Simulation summary

| Formula | System | Theory | Remark | Result |
|---|---|---|---|---|
| parallel bilayer of WS2 on MoS2 sliding from AbA BcB to AbA CaC stacking | sites lettered from the bottom, anions in capitals, strained to a common lattice | optB86b-vdW | not checked against measurements | maximum lateral restoring force per unit area for interlayer sliding out of AbA CaC stacking 490 MPa |
| bilayer of SnSSe (S-Sn-Se from the bottom) on GaSe sliding from AbbA BaC to AbbA CbA stacking | sites lettered from the bottom, anions in capitals, strained to a common lattice | LDA | not checked against measurements | peak interlayer shear stress (out of AbbA CbA stacking) 492 MPa |
| AbBcBbA BcCaCcB to AbBcBbA CaAbAaC sliding transition of a parallel WSi2N4 bilayer | at +4% biaxial strain, sites lettered from the bottom, anions in capitals | r2SCAN+rVV10 | not checked against measurements | peak interlayer shear stress τ_max 640 MPa; C11 (2D, monolayer) 461.5 N/m; C12 (2D, monolayer) 96.3 N/m |